Simulation summary

r2SCAN run on ZrTiWSi2 in Cmmm finished: bulk modulus = 184 GPa
MACE-MPA-0 (machine-learned potential) run on PbCd2Se3 in C2/c finished: bulk modulus = 47 GPa
PET-OMAD-S (machine-learned potential) run on NbW6Mo5 in Immm finished: bulk modulus = 269 GPa
PBEsol run on ordered Mg0.5Hg0.5O in R-3m finished: bulk modulus = 103 GPa
BEEF-vdW run on YAgS2 in P-421m finished: bulk modulus = 62 GPa
PBEsol run on Y2ScN3 in Immm finished: bulk modulus = 181 GPa
MACE-MPA-0 (machine-learned potential) run on YPd3Au4 in I4/mmm finished: bulk modulus = 122 GPa
PBEsol run on RhNi4 in I4/m finished: bulk modulus = 236 GPa